Relaxed structures from a DFT study of these cases:
- bulk wurtzite Al0.67Sc0.33N; ordered alloy with zigzag chains of the rarer cation, stress-free
- bulk fcc Pd; stress-free
- a shorted capacitor of wurtzite Al0.67Sc0.33N (0001) between Pd(001) electrodes; 8 cation planes thick, ordered alloy with zigzag chains of the rarer cation, fcc Pd strained to fit the film, abrupt single-domain model

They can include metastable forms, forms that only their symmetry keeps from distorting, and reference structures, such as a clean host or a free molecule. Many lattices were held, and may come from another functional. Learned potentials proposed many of the starting structures, and made any amorphous part.

A periodic stack of film and electrode (48 Al, 72 N, 50 Pd and 24 Sc atoms), relaxed in r2SCAN+rVV10 with its third lattice vector free:
194
Lattice="5.6364 0 0 -2.8182 14.7152 0 -1.373 -3.597 29.0641" pbc="T T T"
Al 2.859 11.745 0.095
Al 0.048 13.25 0.062
N 2.908 2.051 1.838
N 0.106 3.357 1.81
N 0.089 6.937 1.769
N 2.915 8.251 1.777
N 0.13 13.152 1.938
N 2.654 5.153 1.993
N 2.928 11.86 1.952
N -0.146 0.25 2.11
N -0.148 10.016 2.07
Sc 1.964 0.241 2.326
Sc -0.881 5.147 2.26
Sc 1.948 10.04 2.297
Al 4.684 1.943 2.436
Al 1.865 3.479 2.426
Al 1.857 6.834 2.393
Al -0.963 8.345 2.424
Al -0.921 11.706 2.474
Al 1.887 13.286 2.522
N 4.603 2.049 4.314
N 1.789 3.374 4.307
N 1.778 6.938 4.281
N -1.044 8.242 4.303
N -1 11.813 4.362
N 1.815 13.187 4.391
N 2.039 0.244 4.527
N -0.795 5.149 4.461
N 2.032 10.047 4.513
Sc -0.053 0.269 4.799
Sc 2.758 5.158 4.772
Sc -0.054 10.021 4.794
Al 2.832 1.934 4.905
Al 0.01 3.485 4.889
Al 0.008 6.814 4.886
Al 2.824 8.365 4.9
Al 2.848 11.72 4.919
Al 0.023 13.275 4.927
N 2.907 2.035 6.787
N 0.087 3.377 6.773
N 0.089 6.919 6.773
N 2.907 8.261 6.787
N -2.726 11.82 6.808
N 0.088 13.177 6.813
N -0.139 0.252 6.993
N 2.675 5.149 6.951
N -0.136 10.039 7.001
Sc 1.949 0.25 7.273
Sc -0.884 5.145 7.276
Sc 1.95 10.044 7.283
Al 4.687 1.935 7.367
Al 1.864 3.479 7.361
Al 1.866 6.816 7.366
Al -0.95 8.358 7.371
Al -0.946 11.725 7.377
Al 1.875 13.278 7.368
N -1.029 2.037 9.248
N 1.784 3.376 9.245
N 1.791 6.913 9.25
N -1.028 8.256 9.257
N -1.022 11.826 9.267
N 1.8 13.178 9.256
N 2.024 0.247 9.471
N -0.805 5.141 9.454
N 2.027 10.047 9.499
Sc -0.075 0.256 9.739
Sc -0.073 10.042 9.74
Al 2.833 1.941 9.836
Sc 2.75 5.136 9.777
Al 0.014 6.813 9.84
Al 2.832 8.348 9.844
Al 0.022 13.273 9.835
Al 0.012 3.467 9.851
Al -2.799 11.744 9.852
N 2.912 2.048 11.711
N 0.092 3.363 11.733
N 0.101 6.912 11.714
N 2.914 8.242 11.727
N -2.718 11.852 11.746
N 0.108 13.168 11.715
N -0.156 0.264 11.94
N 2.675 5.128 11.974
N -0.144 10.042 11.959
Sc 1.959 0.255 12.156
Sc -0.858 5.137 12.24
Sc 1.97 10.045 12.161
Al 4.685 -1.418 12.325
Al -0.971 1.945 12.343
Al 1.863 6.813 12.331
Al -0.945 8.336 12.303
Al -0.935 11.75 12.311
Al 1.855 3.439 12.357
N 4.611 -1.514 14.222
N -1.058 2.059 14.233
N 1.766 3.314 14.246
N 1.778 6.921 14.208
N -1.018 8.227 14.179
N -1.003 11.86 14.204
N 2.06 0.255 14.282
N -0.773 5.143 14.415
N 2.06 10.047 14.373
Sc -0.007 0.297 14.626
Sc 2.756 5.11 14.647
Sc -0.056 10.028 14.564
Al 2.849 8.345 14.749
Al -2.795 11.743 14.712
Al 2.82 -1.374 14.773
Al 0.016 6.809 14.824
Al 2.816 1.88 14.869
Al 0 3.469 14.86
N -2.722 8.236 16.626
N -2.735 11.859 16.606
N 2.867 -1.454 16.701
N -0.129 0.29 16.739
N 2.635 5.099 16.748
N 0.089 6.933 16.737
N -0.173 10.034 16.703
N 2.846 1.95 16.803
N 0.041 3.366 16.761
Al -0.928 -1.339 17.05
Sc 1.942 10.044 17.056
Al -0.944 11.686 17.095
Al 1.913 6.767 17.229
Al 1.844 3.475 17.347
Sc -0.946 5.159 17.283
Al -0.977 8.398 17.291
Al -0.956 1.876 17.356
Sc 1.808 0.231 17.584
Pd 0.351 -2.175 19.023
Pd 3.174 -2.082 18.988
Pd 0.24 9.818 19.147
Pd 0.336 7.063 19.281
Pd -2.461 7.105 19.415
Pd -2.505 9.802 19.368
Pd 0.348 4.347 19.533
Pd 3.123 4.406 19.494
Pd 3.158 1.734 19.616
Pd 0.307 1.71 19.655
Pd -1.071 -0.395 20.629
Pd 1.727 -0.401 20.59
Pd -1.063 11.418 21.017
Pd 1.677 11.41 20.988
Pd 1.669 8.562 21.24
Pd -1.044 8.545 21.28
Pd -1.067 5.833 21.418
Pd 1.724 5.848 21.414
Pd -1.101 3.161 21.593
Pd 1.738 3.157 21.607
Pd 0.337 1.044 22.511
Pd 3.141 1.042 22.477
Pd 0.316 -1.693 22.641
Pd 3.13 -1.686 22.641
Pd -2.509 10.182 22.906
Pd 0.315 10.19 22.953
Pd -2.506 7.347 23.245
Pd 0.329 7.299 23.284
Pd -2.502 4.606 23.492
Pd 0.318 4.553 23.512
Pd -1.094 2.453 24.406
Pd 1.769 2.452 24.423
Pd -1.13 -0.229 24.476
Pd 1.755 -0.23 24.513
Pd 1.727 -2.955 24.642
Pd -1.068 -2.945 24.645
Pd -1.072 8.96 24.866
Pd 1.722 8.997 24.873
Pd -1.084 6.047 25.284
Pd 1.713 6.061 25.271
Pd 0.334 3.853 26.329
Pd -2.492 4.009 26.334
Pd 0.299 1.165 26.386
Pd 0.291 -1.471 26.518
Pd 3.132 -1.483 26.519
Pd 3.156 1.268 26.568
Pd 0.296 10.511 26.605
Pd -2.51 7.858 26.728
Pd -2.48 10.617 26.775
Pd 0.313 7.668 26.904
N 0.388 -0.248 28.325
N 0.363 3.385 28.35
N -2.462 4.606 28.317
N 3.214 -1.583 28.532
N 0.428 9.558 28.499
N -2.191 1.523 28.711
N -2.362 8.177 28.701
N 0.643 6.509 28.824
N 0.653 -3.404 28.87
Sc 1.363 1.579 28.853
Al -1.4 3.205 28.932
Al 1.429 4.808 28.931
Sc -1.423 6.342 28.912
Sc 4.215 -3.353 28.992
Al 1.429 -1.689 29.016
Al -1.369 -0.127 28.983
